Calculated properties

* Nb2Mo2VCr3C4 (I4mm): AM05 (remark: doubtful: it includes the strain energy of another functional's geometry) ΔHf -0.24 eV atom⁻¹
* Ga5AlN2P4 (#156): LAK (remark: doubtful: it includes the strain energy of another functional's geometry) ΔHf -0.41 eV atom⁻¹
* Cd3Al3Sb3SO2 (Cm): SevenNet-l3i5 (machine-learned potential) ΔHf -0.62 eV atom⁻¹
* ordered CoSi1.5Ge0.5 (#224): LDA ΔHf -0.49 eV atom⁻¹
* La2Co4B2SiGe (#38): PBEsol ΔHf -0.56 eV atom⁻¹
* Cs2MgPbSeS3 (#8): r2SCAN ΔHf -1.09 eV atom⁻¹
* SrPtSn2Si (I4mm): r2SCAN ΔHf -0.64 eV atom⁻¹
* TiRuCN (#164): PBEsol ΔHf -0.28 eV atom⁻¹
* RuAsO4 (#109): HSE06 ΔHf -1.04 eV atom⁻¹
* ordered TaAs0.5P0.5 (#44): LAK ΔHf -0.73 eV atom⁻¹
* TaNi2Al3 (P4/mmm): GAM ΔHf -0.53 eV atom⁻¹
* ordered ScSb0.5As0.5 (#166): HSE06 (remark: doubtful: it includes the strain energy of another functional's geometry) ΔHf -1.35 eV atom⁻¹
* Ba3CaBe2N4 (Amm2): PET-OMAD-S (machine-learned potential) ΔHf -0.76 eV atom⁻¹
* Zn4SSe2Te (#115): GAM ΔHf -0.49 eV atom⁻¹
* Ta2Ir (#140): LDA ΔHf -0.39 eV atom⁻¹
* In3AlN2As2 (#8): r2SCAN ΔHf -0.17 eV atom⁻¹